Simulation summary

Crystal	Symmetry	Functional	E_form [eV/atom]
Ag2CdSiTe2S2	C2, #5	r²SCAN+rVV10	-0.35